## monoclinic hafnia, Ti_Hf-Va_O, charge -2, spin 1, on the O site with 4 Hf at a mean 2.20 Å, about C1 symmetry, nucleus: Hf with 6 O at 2.05 to 2.26 Å, 3.25 Å from the atom with the most spin
HSE06 results
remark: hardly checked against measurements for such a metal; the isotropic part lacks core polarization
principal ¹⁷⁷Hf hyperfine value (smallest in size): -6.44 MHz
principal ¹⁷⁷Hf hyperfine value (middle in size): -8.93 MHz
principal ¹⁷⁷Hf hyperfine value (largest in size): -9.10 MHz